| formula | system | theory | rise of the H (at 1.73 fs) [Å] | rise of the H (at 4.29 fs) [Å] | rise of the H (at 9.49 fs) [Å] | rise of the H (at 16.7 fs) [Å] | rise of the H (at 23.25 fs) [Å] |
|---|---|---|---|---|---|---|---|
| initially bare α-quartz SiO2(0001), closed by siloxane bridges, then modified (added HCl: 3.5 per nm²) | recoil ejection of H from the surface, kick along the outward normal to the H atom, which has 1 H-O bond to the surface and is outermost, 1.44 nm² cell at 0 K, one trajectory after a recoil of 5.906 eV | r2SCAN molecular dynamics | 0.53 | 1.03 | 1.55 | 2.07 | 2.52 |